Task: estimate the r2SCAN meta-GGA result for Pt9Mn2Mg [P4/mmm].
Answer: electrons per atom (filled shells, Mn 3d) 5.5, band centre from the Fermi level (filled shells, Mn 3d) -2.91 eV, electrons per atom (filled shells, Pt 5d) 9.0 and band centre from the Fermi level (filled shells, Pt 5d) -3.43 eV

Q: What does r²SCAN+rVV10 give for La4AsSe3 [I4/mmm]?
A: The electrons per atom (filled shells, La 5d) is 2.1, the electrons per atom (filled shells, La 4f) is 0.2, the band centre from the Fermi level (filled shells, La 4f) is -2.31 eV, the electrons per atom (filled shells, As 4s) is 1.5, the band centre from the Fermi level (filled shells, As 4s) is -10.70 eV and the electrons per atom (filled shells, As 4p) is 3.7.